Relaxed structures from a DFT study of an O vacancy near the interface of Al2O3 on Ga-terminated GaAs(001)

They can include metastable forms and reference structures, such as a clean host or a free molecule. Learned potentials proposed many of the starting structures, and made any amorphous part.

A periodic cell (Al56As48Ga56H2O94, charge +1, net moment 1 μB), relaxed in r2SCAN:
256
Lattice="11.3358 0 0 0 11.3358 0 -0.0466 0.1965 31.2178" pbc="T T T"
Ga 7.904 2.941 0.026
Ga 8.622 8.726 0.174
O 1.59 4.043 0.265
Ga 0.188 11.216 0.302
Ga 2.603 8.757 0.351
Ga 5.254 0.523 0.518
Ga 2.845 2.987 1.011
As 9.668 4.344 1.311
As 6.869 7.395 1.343
As 1.201 7.14 1.499
As 4.361 4.684 1.707
As 4.066 10.125 1.723
As 9.874 10.113 1.704
As 6.939 1.609 1.806
As 1.292 1.39 1.89
Ga 8.304 5.802 2.801
Ga 11.138 3.033 2.933
Ga 2.681 5.848 3.03
Ga 11.242 8.587 3.045
Ga 5.577 8.699 3.015
Ga 8.415 0.147 3.136
Ga 5.632 3.132 3.187
Ga 2.708 0.079 3.299
As 1.265 4.394 4.411
As 9.737 7.177 4.36
As 4.115 7.291 4.438
As 4.156 1.63 4.517
As 9.8 1.634 4.474
As 7.051 4.523 4.515
As 6.971 10.063 4.494
As 1.266 9.972 4.574
Ga 11.188 5.808 5.839
Ga 5.573 0.186 5.92
Ga 11.206 0.16 5.893
Ga 2.682 3.005 5.903
Ga 8.407 3.023 5.923
Ga 5.531 5.88 5.88
Ga 8.393 8.606 5.873
Ga 2.739 8.629 5.962
As 1.297 1.555 7.323
As 6.992 1.594 7.329
As 4.139 4.422 7.291
As 9.825 4.412 7.332
As 1.284 7.203 7.309
As 6.965 7.238 7.33
As 4.152 10.085 7.33
As 9.804 10.05 7.29
Ga 8.41 0.139 8.719
Ga 5.547 3 8.736
Ga 11.218 2.97 8.745
Ga 2.727 5.815 8.729
Ga 8.385 5.806 8.747
Ga 11.235 8.653 8.737
Ga 2.725 0.141 8.755
Ga 5.568 8.668 8.754
As 1.324 4.381 10.123
As 9.805 7.234 10.146
As 7.009 10.075 10.147
As 9.815 1.531 10.169
As 4.155 1.557 10.153
As 6.978 4.385 10.182
As 4.137 7.244 10.159
As 1.324 10.048 10.191
Ga 2.71 2.959 11.546
Ga 11.255 5.81 11.52
Ga 5.6 0.142 11.564
Ga 11.248 0.14 11.616
Ga 8.37 2.911 11.598
Ga 5.566 5.838 11.58
Ga 2.747 8.636 11.644
Ga 8.403 8.65 11.581
As 9.868 4.347 12.902
As 4.12 4.38 12.927
As 1.344 1.567 13.027
As 1.303 7.163 13.015
As 6.959 7.285 13.013
As 9.843 10.022 13.024
As 4.231 10.08 13.012
As 6.96 1.504 13.079
Ga 8.446 5.779 14.221
Ga 2.849 0.189 14.411
Ga 5.456 2.982 14.394
Ga 11.248 3.01 14.425
Ga 2.746 5.73 14.414
Ga 11.292 8.632 14.455
Ga 8.402 11.36 14.475
Ga 5.55 8.665 14.558
As 6.962 4.464 15.584
As 9.843 1.519 15.796
As 9.827 7.075 15.765
As 4.022 7.211 15.837
As 1.569 9.984 15.763
As 1.362 4.322 15.943
As 4.099 1.649 15.986
As 7.08 9.985 16.075
Ga 8.158 2.88 16.894
Ga 0.192 0.196 16.953
Ga 5.618 5.871 17.049
Ga 5.76 0.374 17.249
Ga 0.132 5.987 17.25
Ga 8.253 8.053 17.322
Ga 2.364 2.694 17.594
Ga 2.701 8.507 17.598
O 6.938 1.764 17.904
O 6.686 7.228 17.91
O 0.954 7.637 17.89
H 4.976 4.876 18.082
O 1.264 1.233 18.18
O 11.148 10.408 18.402
O 8.62 3.677 18.47
O 4.296 8.367 18.684
O 4.738 11.165 18.713
O 11.2 5.066 18.849
O 9.505 7.994 18.812
Al 11.169 8.701 18.767
O 2.787 3.784 19.097
O 2.241 9.935 19.262
Al 7.497 2.418 19.519
Al 5.913 7.708 19.523
Al 1.101 11.293 19.54
Al 9.931 3.907 19.683
Al 3.897 9.661 19.85
Al 1.287 4.733 19.995
O 6.302 3.745 20.092
Al 4.384 3.777 20.122
Al 5.216 0.628 20.157
O 6.927 0.702 20.332
O 0.291 3.182 20.346
O 5.198 6.182 20.29
O 2.06 6.453 20.257
O 7.442 7.006 20.348
O 9.087 2.323 20.351
O 6.078 9.311 20.49
Al 8.996 7.679 20.555
O 0.024 8.532 20.563
O 4.367 2.074 20.734
Al 7.007 5.339 20.742
O 8.976 4.983 20.83
O 10.917 11.264 20.751
O 1.861 0.882 20.99
O 8.803 9.375 21.046
Al 3.652 6.57 21.066
O 3.804 8.376 21.243
Al 7.384 10.463 21.216
Al 9.758 1.114 21.332
Al 0.778 7.073 21.323
O 4.236 10.912 21.256
O 3.449 4.641 21.368
O 0.282 5.364 21.537
Al 0.922 2.223 21.639
Al 10.452 9.776 21.566
Al 3.371 1.106 21.882
O 9.863 7.195 22.132
O 8.617 0.21 22.23
Al 9.964 5.322 22.331
Al 5.044 9.261 22.261
O 6.735 5.206 22.511
O 10.809 1.818 22.602
O 2.214 2.729 22.789
O 6.497 10.319 22.853
O 3.653 6.488 23.005
O 1.193 7.653 22.961
Al 3.133 4.441 23.089
O 6.034 7.86 23.114
O 6.692 2.059 23.23
O 9.062 3.839 23.257
O 10.844 9.632 23.297
Al 7.264 3.752 23.386
O 4.013 0.85 23.535
Al 5.471 6.154 23.459
Al 7.668 0.291 23.731
Al 10.85 7.607 23.734
O 3.751 9.397 23.668
O 4.713 4.354 23.828
Al 2.761 7.87 23.785
Al 9.852 2.424 23.959
O 10.686 5.827 23.981
Al 7.128 8.802 24.184
O 1.512 0.67 24.262
Al 5.39 1.629 24.317
O 2.037 4.41 24.524
Al 0.412 10.643 24.481
Al 3.104 10.88 24.523
Al 1.538 2.556 24.584
O 8.28 10.134 24.557
O 8.783 1.351 24.817
O 11.148 3.075 24.95
O 8.56 7.738 24.91
O 6.953 4.106 25.064
O 1.786 9.722 25.146
O 6.446 0.436 25.223
O 5.545 6.256 25.238
Al 10.823 4.802 25.347
O 2.347 7.161 25.474
O 11.047 8.144 25.503
Al 9.505 9.319 25.494
O 4.813 2.605 25.65
Al 5.176 4.425 25.604
O 6.082 8.959 25.708
O 10.613 10.742 25.8
Al 2.22 5.423 25.966
O 3.99 11.364 26.029
O 9.313 5.154 26.278
Al 1.364 8.432 26.276
Al 7.843 0.987 26.397
O 2.043 2.292 26.355
Al 5.616 10.51 26.429
Al 5.864 7.388 26.506
Al 3.717 1.722 26.641
Al 7.75 4.239 26.575
Al 8.903 7.139 26.607
O 3.699 4.818 26.667
O 0.585 5.216 26.698
O 7.938 2.601 27.059
O 8.988 8.982 27.149
O 6.101 4.628 27.441
O 7.326 6.838 27.428
Al 10.547 10.994 27.534
O 6.66 11.442 27.647
Al 0.856 2.254 27.742
O 4.553 7.16 27.659
O 9.095 0.592 27.799
O 2.129 8.899 27.892
O 0.719 0.503 27.975
O 10.661 3.136 27.972
O 9.992 6.908 27.995
O 4.834 9.768 27.971
Al 10.447 5.165 28.07
Al 4.432 5.421 28.223
O 4.327 1.667 28.274
Al 9.03 2.567 28.446
Al 3.775 8.458 28.531
O 11.071 9.658 28.541
O 8.586 4.531 28.623
Al 7.105 5.53 28.677
Al 9.691 8.548 28.813
Al 4.852 11.312 28.808
Al 1.426 10.334 28.937
O 1.836 2.804 29.104
Al 7.692 11.424 29.24
O 3.079 5.313 29.265
O 3.037 11.233 29.332
Al 3.1 1.681 29.577
O 0.099 5.339 29.56
O 5.708 5.813 29.65
O 8.434 9.828 29.71
Al 1.671 4.52 29.819
O 8.291 1.786 29.858
O 6.013 11.438 30.127
H 10.916 0.83 30.278
O 3.79 8.082 30.301
O 9.733 7.707 30.478
O 1.254 10.032 30.714
O 3.896 1.987 31.083
Ga 10.821 6.24 31.148
Ga 4.953 6.626 31.138

A periodic cell (Al56As48Ga56H2O94, charge +1, net moment 1 μB), relaxed in r2SCAN:
256
Lattice="11.3358 0 0 0 11.3358 0 -0.0466 0.1965 31.2178" pbc="T T T"
Ga 8.652 8.737 0.142
O 1.651 4.096 0.244
Ga 2.607 8.762 0.336
Ga 0.195 11.226 0.287
Ga 5.272 0.517 0.511
Ga 2.879 3.01 0.98
As 9.628 4.319 1.288
As 6.903 7.448 1.39
As 1.205 7.137 1.488
As 4.375 4.703 1.733
As 4.065 10.135 1.725
As 9.886 10.123 1.699
As 6.953 1.619 1.804
As 1.306 1.423 1.864
Ga 8.329 5.806 2.789
Ga 11.128 3.071 2.885
Ga 2.68 5.857 3.029
Ga 11.257 8.592 3.027
Ga 5.588 8.733 3.033
Ga 8.429 0.166 3.119
Ga 5.642 3.143 3.181
Ga 2.708 0.105 3.282
As 1.262 4.4 4.405
As 9.751 7.19 4.361
As 4.124 7.302 4.44
As 4.165 1.64 4.517
As 9.823 1.65 4.46
As 7.067 4.532 4.514
As 6.989 10.093 4.504
As 1.276 9.986 4.565
Ga 11.196 5.82 5.835
Ga 5.581 0.203 5.923
Ga 11.213 0.174 5.882
Ga 2.686 3.018 5.893
Ga 8.423 3.033 5.912
Ga 5.543 5.888 5.874
Ga 8.406 8.62 5.868
Ga 2.748 8.644 5.956
As 1.309 1.561 7.321
As 7.008 1.607 7.329
As 4.149 4.428 7.287
As 9.837 4.417 7.334
As 1.297 7.212 7.307
As 6.979 7.245 7.327
As 4.165 10.093 7.331
As 9.819 10.061 7.29
Ga 8.422 0.148 8.723
Ga 5.559 3.009 8.738
Ga 11.231 2.974 8.749
Ga 2.739 5.822 8.73
Ga 11.244 8.66 8.739
Ga 2.735 0.149 8.76
Ga 8.395 5.812 8.751
Ga 5.577 8.672 8.756
As 1.34 4.383 10.123
As 9.819 7.236 10.149
As 7.023 10.076 10.147
As 9.831 1.533 10.175
As 4.174 1.559 10.155
As 6.991 4.388 10.186
As 4.15 7.247 10.164
As 1.336 10.051 10.194
Ga 11.271 5.811 11.529
Ga 5.613 0.14 11.576
Ga 11.262 0.139 11.634
Ga 8.384 2.913 11.613
Ga 2.727 2.963 11.556
Ga 5.578 5.841 11.597
Ga 8.413 8.652 11.591
Ga 2.753 8.636 11.66
As 9.886 4.348 12.907
As 4.134 4.383 12.937
As 1.363 1.567 13.031
As 1.314 7.16 13.027
As 6.973 7.287 13.022
As 9.86 10.011 13.034
As 4.244 10.071 13.018
As 6.982 1.494 13.084
Ga 8.477 5.791 14.241
Ga 2.866 0.184 14.432
Ga 5.474 2.975 14.401
Ga 11.267 3.012 14.441
Ga 2.76 5.734 14.447
Ga 11.294 8.614 14.493
Ga 8.42 11.343 14.5
Ga 5.543 8.647 14.585
As 6.989 4.461 15.567
As 9.871 1.508 15.799
As 9.841 7.057 15.819
As 1.579 9.973 15.769
As 4.011 7.221 15.877
As 4.119 1.652 15.983
As 1.365 4.322 15.957
As 7.086 9.965 16.086
Ga 8.214 2.908 16.899
Ga 0.222 0.192 16.985
Ga 5.622 5.839 17.044
Ga 5.809 0.399 17.242
Ga 0.169 5.975 17.337
Ga 8.22 8.018 17.361
Ga 2.391 2.71 17.616
Ga 2.653 8.579 17.721
O 6.994 1.78 17.885
O 0.913 7.675 17.91
H 5.019 4.779 18.023
O 6.679 7.156 17.959
O 1.302 1.222 18.191
O 11.183 10.394 18.431
O 8.708 3.694 18.464
O 4.323 8.363 18.662
O 4.792 11.223 18.708
Al 11.114 8.69 18.832
O 11.266 5.071 18.931
O 9.44 7.99 18.874
O 2.855 3.86 19.009
O 2.337 9.956 19.222
Al 7.553 2.404 19.511
Al 5.84 7.589 19.563
Al 1.135 11.27 19.567
Al 10.043 3.851 19.683
Al 4.044 9.721 19.813
Al 5.217 0.763 20.141
O 6.396 3.751 20.093
Al 4.404 4.008 20.113
Al 1.4 4.732 20.138
O 4.941 6.031 20.24
O 6.934 0.728 20.324
O 9.155 2.268 20.293
O 0.363 3.144 20.341
O 1.901 6.577 20.296
O 7.366 6.873 20.414
O 6.089 9.278 20.438
Al 8.906 7.653 20.602
O 0.003 8.574 20.606
O 4.367 2.203 20.737
Al 7.255 5.163 20.831
O 10.918 11.247 20.785
O 9.068 4.872 20.881
O 1.881 0.856 21.003
Al 3.485 6.667 21.057
O 8.757 9.329 21.141
O 3.851 8.418 21.187
Al 7.349 10.466 21.213
O 4.295 10.982 21.213
O 3.096 4.622 21.286
Al 9.758 1.097 21.356
Al 0.594 7.046 21.433
Al 10.426 9.773 21.621
Al 0.921 2.183 21.663
O 0.34 5.256 21.667
Al 3.395 1.155 21.871
O 9.926 7.097 22.063
O 8.589 0.209 22.23
Al 5.027 9.249 22.282
Al 10.023 5.223 22.413
O 10.792 1.826 22.615
O 6.788 5.171 22.551
O 2.204 2.682 22.821
O 3.574 6.505 22.93
O 6.485 10.295 22.853
Al 3.011 4.436 23.041
O 1.091 7.642 23.048
O 6.051 7.836 23.058
O 6.705 2.074 23.287
O 9.051 3.821 23.339
Al 5.414 6.143 23.346
O 10.799 9.641 23.35
O 4.015 0.795 23.505
Al 7.262 3.762 23.548
O 4.659 4.32 23.63
O 3.725 9.356 23.646
Al 7.689 0.299 23.765
Al 2.684 7.848 23.831
Al 10.694 7.577 23.864
Al 9.87 2.413 24.013
O 10.68 5.781 24.043
Al 7.159 8.813 24.108
O 1.523 0.628 24.286
Al 5.375 1.566 24.299
Al 0.423 10.604 24.517
Al 3.107 10.844 24.518
Al 1.569 2.514 24.619
O 2.063 4.389 24.565
O 8.273 10.134 24.566
O 8.814 7.759 24.698
O 8.788 1.345 24.839
O 11.193 3.033 24.97
O 5.288 6.239 25.103
O 6.452 0.433 25.233
O 6.841 4.185 25.196
O 1.801 9.674 25.164
Al 5.033 4.397 25.418
Al 10.897 4.753 25.414
O 4.718 2.592 25.542
O 2.363 7.135 25.517
Al 9.507 9.34 25.519
O 11.068 8.133 25.609
O 6.129 8.901 25.654
O 10.619 10.743 25.829
Al 2.271 5.402 26.025
O 4.021 11.33 26.006
O 9.422 5.091 26.339
Al 1.378 8.399 26.328
Al 7.817 1.098 26.419
O 2.062 2.255 26.377
Al 5.874 7.273 26.366
Al 5.666 10.456 26.419
Al 8.975 7.047 26.511
Al 3.735 1.687 26.629
O 3.773 4.79 26.675
Al 7.628 4.523 26.781
O 0.661 5.175 26.752
O 7.355 6.448 26.827
O 7.946 2.724 27.037
O 8.882 8.868 27.101
Al 10.57 11.049 27.551
O 6.657 11.456 27.648
O 4.668 7.142 27.65
O 9.09 0.615 27.762
Al 0.891 2.259 27.771
O 6.075 4.435 27.861
O 2.167 8.871 27.925
O 0.753 0.502 28.01
O 10.697 3.103 27.991
O 9.965 6.883 28
O 4.866 9.749 27.953
Al 10.4 5.136 28.098
O 4.352 1.642 28.253
Al 4.551 5.413 28.261
Al 9.04 2.586 28.422
Al 3.841 8.415 28.52
O 11.053 9.645 28.487
O 8.637 4.477 28.705
Al 9.667 8.513 28.762
Al 4.885 11.294 28.788
Al 1.446 10.311 28.928
O 1.883 2.813 29.119
O 3.1 5.357 29.2
Al 7.711 11.432 29.229
O 3.067 11.219 29.34
Al 6.957 4.681 29.417
Al 3.137 1.671 29.566
O 0.106 5.339 29.565
O 8.444 9.824 29.681
O 8.321 1.747 29.842
Al 1.709 4.558 29.786
O 5.735 5.899 29.77
O 6.025 11.426 30.13
H 10.903 0.833 30.275
O 3.822 8.106 30.316
O 9.764 7.725 30.475
O 1.248 10.031 30.706
O 3.927 1.994 31.077
Ga 10.802 6.224 31.131
Ga 7.702 3.126 31.167
Ga 4.987 6.713 31.202

A periodic cell (Al56As48Ga56H2O94, charge +1, net moment 1 μB), relaxed in r2SCAN:
256
Lattice="11.3358 0 0 0 11.3358 0 -0.0466 0.1965 31.2178" pbc="T T T"
Ga 7.993 2.911 0.201
Ga 8.644 8.7 0.191
O 1.652 4.02 0.333
Ga 5.961 5.301 0.284
Ga 2.548 8.839 0.262
Ga 0.109 11.27 0.324
Ga 5.251 0.462 0.508
Ga 2.84 2.866 1.033
As 9.75 4.321 1.363
As 7.034 7.227 1.431
As 1.243 7.165 1.485
As 4.086 10.054 1.718
As 9.884 10.061 1.747
As 6.937 1.513 1.845
As 4.389 4.424 1.91
As 1.31 1.305 1.951
Ga 8.431 5.755 2.926
Ga 11.189 2.952 2.985
Ga 2.697 5.849 3.007
Ga 5.581 8.582 2.985
Ga 11.279 8.538 3.07
Ga 8.439 0.069 3.171
Ga 5.672 2.96 3.347
Ga 2.772 11.33 3.326
As 1.323 4.347 4.415
As 9.832 7.125 4.445
As 9.825 1.564 4.508
As 4.157 7.21 4.455
As 6.986 9.958 4.49
As 4.186 1.501 4.624
As 7.118 4.429 4.566
As 1.31 9.909 4.601
Ga 11.247 0.097 5.915
Ga 2.72 2.946 5.935
Ga 11.266 5.744 5.89
Ga 5.586 5.797 5.898
Ga 8.431 8.546 5.899
Ga 5.618 0.063 5.975
Ga 8.461 2.953 5.977
Ga 2.78 8.559 5.98
As 1.328 1.498 7.347
As 4.181 4.362 7.314
As 1.343 7.141 7.349
As 7.003 7.175 7.349
As 9.842 9.993 7.312
As 7.035 1.513 7.354
As 9.883 4.348 7.366
As 4.189 9.992 7.373
Ga 8.456 0.079 8.747
Ga 5.589 2.932 8.749
Ga 2.763 0.079 8.77
Ga 11.262 2.91 8.78
Ga 8.43 5.748 8.76
Ga 2.78 5.755 8.762
Ga 5.611 8.594 8.789
Ga 11.276 8.598 8.754
As 1.367 4.326 10.146
As 4.192 1.496 10.162
As 9.852 1.477 10.194
As 7.016 4.329 10.19
As 4.179 7.186 10.191
As 9.844 7.182 10.157
As 1.358 9.998 10.209
As 7.05 10.018 10.167
Ga 11.294 5.763 11.529
Ga 5.641 0.095 11.575
Ga 11.285 0.092 11.634
Ga 2.75 2.897 11.555
Ga 8.405 2.865 11.612
Ga 5.61 5.783 11.595
Ga 8.449 8.601 11.593
Ga 2.785 8.59 11.66
As 4.157 4.324 12.924
As 9.902 4.307 12.907
As 1.377 1.523 13.041
As 1.332 7.126 13.023
As 7.001 7.241 13.016
As 4.264 10.043 13.022
As 9.878 9.981 13.037
As 6.99 1.466 13.089
Ga 8.487 5.743 14.225
Ga 2.889 0.159 14.423
Ga 5.489 2.949 14.404
Ga 11.279 2.976 14.43
Ga 2.761 5.662 14.392
Ga -0.007 8.601 14.468
Ga 5.606 8.643 14.549
Ga 8.435 11.327 14.479
As 7.005 4.429 15.584
As 9.879 1.486 15.792
As 4.092 7.126 15.77
As 9.844 7.059 15.764
As 1.609 9.956 15.777
As 1.374 4.306 15.949
As 4.113 1.641 15.99
As 7.108 9.969 16.079
Ga 8.194 2.843 16.894
Ga 0.226 0.176 16.963
Ga 5.672 5.837 17.052
Ga 5.771 0.362 17.236
Ga 0.137 5.983 17.249
Ga 8.287 8.05 17.334
Ga 2.768 8.368 17.456
Ga 2.369 2.698 17.61
O 6.952 1.751 17.894
O 6.683 7.25 17.885
O 0.996 7.624 17.874
H 4.994 4.856 18.069
O 1.26 1.25 18.19
O 11.12 10.426 18.402
O 8.631 3.665 18.462
O 4.252 8.39 18.648
O 4.717 11.155 18.675
O 11.2 5.064 18.841
O 9.557 7.994 18.793
Al 11.241 8.722 18.77
O 2.783 3.795 19.109
O 2.147 9.976 19.371
Al 7.49 2.421 19.516
Al 5.914 7.743 19.504
Al 1.065 11.345 19.579
Al 9.922 3.919 19.691
Al 3.801 9.657 19.832
Al 1.272 4.745 19.997
Al 5.219 0.6 20.117
Al 4.383 3.773 20.13
O 6.299 3.759 20.079
O 6.926 0.703 20.31
O 5.202 6.214 20.253
O 2.065 6.449 20.26
O 7.452 7.033 20.305
O 9.066 2.35 20.376
O 0.273 3.201 20.367
Al 9.012 7.694 20.534
O 6.091 9.325 20.472
O 0.01 8.528 20.569
O 4.373 2.059 20.688
Al 6.99 5.376 20.71
O 8.969 5.016 20.812
O 10.902 11.295 20.754
O 1.841 0.942 21.026
O 8.807 9.395 21.01
Al 3.663 6.573 21.062
O 3.807 8.38 21.212
Al 7.389 10.473 21.206
O 4.229 10.907 21.222
Al 9.747 1.141 21.35
Al 0.793 7.09 21.324
O 3.489 4.656 21.386
O 0.265 5.395 21.534
Al 10.442 9.796 21.552
Al 0.91 2.277 21.688
Al 3.391 1.091 21.832
O 9.822 7.219 22.142
O 8.605 0.222 22.227
Al 5.046 9.272 22.231
Al 9.944 5.352 22.327
O 6.702 5.227 22.472
O 10.793 1.832 22.627
O 2.157 2.838 22.832
O 6.493 10.331 22.839
O 3.629 6.532 22.999
O 1.171 7.681 22.957
Al 3.102 4.503 23.113
O 6.029 7.877 23.096
O 6.663 2.064 23.172
O 9.047 3.859 23.219
Al 7.247 3.753 23.292
O 10.811 9.677 23.285
O 3.995 0.899 23.491
Al 5.458 6.179 23.465
O 3.761 9.44 23.63
Al 7.646 0.324 23.722
Al 10.819 7.634 23.717
O 4.683 4.423 23.848
Al 2.741 7.931 23.78
Al 9.84 2.47 23.97
O 10.662 5.854 23.983
Al 7.109 8.834 24.176
O 1.494 0.736 24.281
Al 5.366 1.685 24.294
Al 0.381 10.711 24.451
Al 3.086 10.927 24.477
Al 1.52 2.626 24.616
O 2.029 4.477 24.582
O 8.258 10.177 24.567
O 8.765 1.39 24.816
O 8.536 7.778 24.921
O 11.122 3.133 24.967
O 6.927 4.076 24.964
O 1.76 9.73 25.008
O 6.428 0.498 25.204
O 5.574 6.301 25.245
Al 10.828 4.862 25.373
O 2.343 7.207 25.472
O 11.014 8.174 25.479
Al 9.489 9.358 25.49
O 4.776 2.655 25.63
Al 5.178 4.476 25.618
O 6.062 9.005 25.687
O 10.614 10.773 25.811
Al 2.228 5.482 26.02
O 3.962 11.424 25.975
Al 1.327 8.494 26.198
O 9.281 5.192 26.281
Al 7.841 1.027 26.41
O 2.019 2.345 26.388
Al 7.756 4.228 26.427
Al 5.599 10.572 26.385
Al 5.858 7.445 26.519
Al 3.697 1.762 26.631
Al 8.891 7.185 26.617
O 3.727 4.891 26.716
O 0.572 5.277 26.733
O 7.993 2.651 27.055
O 9 9.029 27.158
O 6.205 4.658 27.323
O 7.319 6.933 27.463
Al 10.516 11.017 27.556
O 6.661 11.487 27.622
O 4.564 7.225 27.704
O 2.063 9.035 27.74
Al 0.836 2.29 27.777
O 9.066 0.615 27.864
O 4.805 9.845 27.874
O 0.667 0.55 28.008
O 10.658 3.195 28.007
O 9.984 6.936 28.004
Al 10.455 5.2 28.126
O 4.335 1.709 28.257
Al 4.377 5.526 28.306
Al 3.689 8.581 28.421
Al 9.007 2.694 28.501
Al 7.141 5.532 28.58
O 11.045 9.698 28.583
O 8.635 4.577 28.749
Al 9.691 8.574 28.824
Al 4.825 11.333 28.788
Al 1.412 10.376 28.935
O 1.819 2.824 29.147
Al 7.687 11.448 29.225
O 3.006 5.348 29.269
O 3.011 11.294 29.289
Al 3.108 1.716 29.56
O 0.096 5.351 29.625
O 5.768 5.635 29.647
O 8.417 9.841 29.748
O 8.223 1.912 29.898
Al 1.664 4.527 29.884
O 3.475 8.473 30.094
O 6.005 11.45 30.099
H 10.756 0.985 30.412
O 9.763 7.718 30.489
O 1.178 10.178 30.728
O 3.914 1.957 31.079
Ga 10.841 6.274 31.18
